Simulation summary

silver aluminum diselenide(11-20) slab [P3m1], 5.6 Å film
functional: PBEsol
electron affinity χ: 4.0 eV